With r2SCAN+rVV10 shifted to the HSE06 gap, we obtain for Bi₃AsTe₃S₃ (R3m) a computed absorption onset energy minus bandgap of 0.07 eV, a photon energy hν at the 10 per micron onset of direct absorption of 1.50 eV, an absorption coefficient at 589 nm from direct transitions of 40 per μm and a limiting efficiency of a 0.5-micrometre-thick solar cell based on the direct absorption spectrum of 8.8 %.
Calculations on CdUMoO₆ (P4₂nm) with r2SCAN+U shifted to the HSE06 gap yield a computed absorption onset energy minus bandgap of 0.34 eV, a photon energy hν at the 10 per micron onset of direct absorption of 2.06 eV, an absorption coefficient at 589 nm from direct transitions of 11 per μm and a limiting efficiency of a 0.5-micrometre-thick solar cell based on the direct absorption spectrum of 22.5 %.
With r2SCAN shifted to the HSE06 gap, we obtain for CuInHfS3 (Cmcm) a computed absorption onset energy minus bandgap of 0.21 eV, a photon energy hν at the 10 per micron onset of direct absorption of 2.69 eV, an absorption coefficient at 589 nm from direct transitions of 6.7 per μm and a limiting efficiency of a 0.5-micrometre-thick solar cell based on the direct absorption spectrum of 26.4 %.
With r2SCAN+U shifted to the HSE06 gap, we obtain for MgCoMn₃O₈ (R-3m) a computed absorption onset energy minus bandgap of 0.32 eV, a photon energy hν at the 10 per micron onset of direct absorption of 3.04 eV, an absorption coefficient at 589 nm from direct transitions of 0.00 per μm and a limiting efficiency of a 0.5-micrometre-thick solar cell based on the direct absorption spectrum of 9.2 %.
With r2SCAN+rVV10 shifted to the HSE06 gap, we obtain for Cs2NpO2Br4 (C2/m) a computed absorption onset energy minus bandgap of 0.46 eV, a photon energy hν at the 10 per micron onset of direct absorption of 3.24 eV, an absorption coefficient at 589 nm from direct transitions of 0.00 per μm and a limiting efficiency of a 0.5-micrometre-thick solar cell based on the direct absorption spectrum of 3.8 %.
With r2SCAN shifted to the HSE06 gap, we obtain for Ta₂RuPtSn₂ (I-42d) a computed absorption onset energy minus bandgap of 0.57 eV, a photon energy hν at the 10 per micron onset of direct absorption of 2.27 eV, an absorption coefficient at 589 nm from direct transitions of 1.5 per μm and a limiting efficiency of a 0.5-micrometre-thick solar cell based on the direct absorption spectrum of 15.7 %.
With r2SCAN shifted to the HSE06 gap, we obtain for Li₂Ca₂US₆ (C2/m) a computed absorption onset energy minus bandgap of 0.23 eV, a photon energy hν at the 10 per micron onset of direct absorption of 2.94 eV, an absorption coefficient at 589 nm from direct transitions of 0.00 per μm and a limiting efficiency of a 0.5-micrometre-thick solar cell based on the direct absorption spectrum of 9.4 %.
Calculations on YAg2InS4 (Imma) with r2SCAN shifted to the HSE06 gap yield a computed absorption onset energy minus bandgap of 0.41 eV, a photon energy hν at the 10 per micron onset of direct absorption of 2.93 eV, an absorption coefficient at 589 nm from direct transitions of 5.8 per μm and a limiting efficiency of a 0.5-micrometre-thick solar cell based on the direct absorption spectrum of 23.9 %.
With r2SCAN shifted to the HSE06 gap, we obtain for MgTa₂Ir₃Sb₃ (Cc) a computed absorption onset energy minus bandgap of 0.33 eV, a photon energy hν at the 10 per micron onset of direct absorption of 2.32 eV, an absorption coefficient at 589 nm from direct transitions of 4.6 per μm and a limiting efficiency of a 0.5-micrometre-thick solar cell based on the direct absorption spectrum of 22.1 %.
Calculations on BaAlGeH (P3m1) with r2SCAN shifted to the HSE06 gap yield a computed absorption onset energy minus bandgap of 0.43 eV, a photon energy hν at the 10 per micron onset of direct absorption of 1.85 eV, an absorption coefficient at 589 nm from direct transitions of 18 per μm and a limiting efficiency of a 0.5-micrometre-thick solar cell based on the direct absorption spectrum of 20.2 %.
Calculations on Ca₅Bi₃H (P6₃/mcm) with r2SCAN+rVV10 shifted to the HSE06 gap yield a computed absorption onset energy minus bandgap of 0.88 eV, a photon energy hν at the 10 per micron onset of direct absorption of 1.82 eV, an absorption coefficient at 589 nm from direct transitions of 14 per μm and a limiting efficiency of a 0.5-micrometre-thick solar cell based on the direct absorption spectrum of 2.9 %.
Calculations on Sr₅P₈ (C2/m) with r2SCAN+rVV10 shifted to the HSE06 gap yield a computed absorption onset energy minus bandgap of 0.29 eV, a photon energy hν at the 10 per micron onset of direct absorption of 2.42 eV, an absorption coefficient at 589 nm from direct transitions of 0.65 per μm and a limiting efficiency of a 0.5-micrometre-thick solar cell based on the direct absorption spectrum of 17.8 %.